When B3 BeSe is calculated with AFQMC on the volume (against r2SCAN+rVV10), the relative AFQMC correction to the equilibrium volume is -0.6 %.